a fit to the RPA's screening (on r2SCAN's bands) run on Mg2CdZnSe4 (I-42m) finished: inverse screening length μ = 1.17 Å⁻¹
a fit to the RPA's screening (on r2SCAN's bands) run on AgC3O3N2H3S (P21/c) finished: inverse screening length μ = 1.36 Å⁻¹
a fit to the RPA's screening (on r2SCAN's bands) run on zinc-blende ZnSe (F-43m) finished: inverse screening length μ = 1.23 Å⁻¹
a fit to the RPA's screening (on r2SCAN's bands) run on wurtsalt ZnZrN2 (P3m1) finished: inverse screening length μ = 1.44 Å⁻¹
a fit to the RPA's screening (on r2SCAN's bands) run on ordered Sb2Se1.5S1.5 (Pmc21) finished: inverse screening length μ = 1.21 Å⁻¹
a fit to the RPA's screening (on r2SCAN's bands) run on InSb3Se6 (P21/m) finished: inverse screening length μ = 1.18 Å⁻¹
a fit to the RPA's screening (on r2SCAN's bands) run on Ga20La12O47Se (P1) finished: inverse screening length μ = 1.40 Å⁻¹
a fit to the RPA's screening (on r2SCAN's bands) run on strontium thiocyanate (C2/c) finished: inverse screening length μ = 1.29 Å⁻¹
a fit to the RPA's screening (on r2SCAN's bands) run on magnesium hafnate (R-3) finished: inverse screening length μ = 1.45 Å⁻¹
a fit to the RPA's screening (on r2SCAN's bands) run on SnIn4O8 (C2/m) finished: inverse screening length μ = 1.34 Å⁻¹
a fit to the RPA's screening (on r2SCAN's bands) run on SrBe3O4 (P-62c) finished: inverse screening length μ = 1.43 Å⁻¹
a fit to the RPA's screening (on r2SCAN's bands) run on Pb2Rb2Se3 (P21/c) finished: inverse screening length μ = 1.12 Å⁻¹
a fit to the RPA's screening (on r2SCAN's bands) run on SnTiO4 (Cmmm) finished: inverse screening length μ = 1.43 Å⁻¹
a fit to the RPA's screening (on r2SCAN's bands) run on Ca4Sb2O9 (P-3c1) finished: inverse screening length μ = 1.41 Å⁻¹
a fit to the RPA's screening (on r2SCAN's bands) run on cadmium oxyorthosilicate (P4/nmm) finished: inverse screening length μ = 1.40 Å⁻¹
a fit to the RPA's screening (on r2SCAN's bands) run on TaNaN2 (R-3m) finished: inverse screening length μ = 1.36 Å⁻¹
a fit to the RPA's screening (on r2SCAN's bands) run on Sr3OTe2 (C2/c) finished: inverse screening length μ = 1.17 Å⁻¹
a fit to the RPA's screening (on r2SCAN's bands) run on ScMoO4 (C2/m) finished: inverse screening length μ = 1.43 Å⁻¹
a fit to the RPA's screening (on r2SCAN's bands) run on Mg2AsN3 (Cmc21) finished: inverse screening length μ = 1.35 Å⁻¹
a fit to the RPA's screening (on r2SCAN's bands) run on GaSiSe (R-3m) finished: inverse screening length μ = 1.20 Å⁻¹
a fit to the RPA's screening (on r2SCAN's bands) run on Be4Te3Se (P-4m2) finished: inverse screening length μ = 1.22 Å⁻¹
a fit to the RPA's screening (on r2SCAN's bands) run on Bi2BaO4 (C2/m) finished: inverse screening length μ = 1.22 Å⁻¹
a fit to the RPA's screening (on r2SCAN's bands) run on Bi2Ba2O5 (P21/c) finished: inverse screening length μ = 1.30 Å⁻¹
a fit to the RPA's screening (on r2SCAN's bands) run on lanthanum orthoantimonate (P21/c) finished: inverse screening length μ = 1.41 Å⁻¹
a fit to the RPA's screening (on r2SCAN's bands) run on Ga2MgGeN4 (I-42m) finished: inverse screening length μ = 1.40 Å⁻¹
a fit to the RPA's screening (on r2SCAN's bands) run on antifluorite dilithium oxide finished: inverse screening length μ = 1.35 Å⁻¹
a fit to the RPA's screening (on r2SCAN's bands) run on YSbSe3 (Pnma) finished: inverse screening length μ = 1.19 Å⁻¹
a fit to the RPA's screening (on r2SCAN's bands) run on rock-salt MgSe (Fm-3m) finished: inverse screening length μ = 1.22 Å⁻¹
a fit to the RPA's screening (on r2SCAN's bands) run on CdSb2S4 (C2/m) finished: inverse screening length μ = 1.23 Å⁻¹
a fit to the RPA's screening (on r2SCAN's bands) run on ordered Sc0.25Ga0.75N (Cm) finished: inverse screening length μ = 1.40 Å⁻¹
a fit to the RPA's screening (on r2SCAN's bands) run on hexagonal digallium trisulfide finished: inverse screening length μ = 1.24 Å⁻¹
a fit to the RPA's screening (on r2SCAN's bands) run on LiNbO3-type zinc tin trioxide finished: inverse screening length μ = 1.46 Å⁻¹